Computed values

At the SevenNet-l3i5 (machine-learned potential) level, CePt₄ in No. 139 shows an enthalpy of formation of -0.70 eV per atom. According to MS2, scheelite-type CaMoO₄ (remark: doubtful: it includes the strain energy of another functional's geometry) has an enthalpy of formation of -2.55 eV per atom. In experiments on it, the formation enthalpy is -1541.4 kJ/mol, or -2.6626 eV/atom (single crystal, 298 K).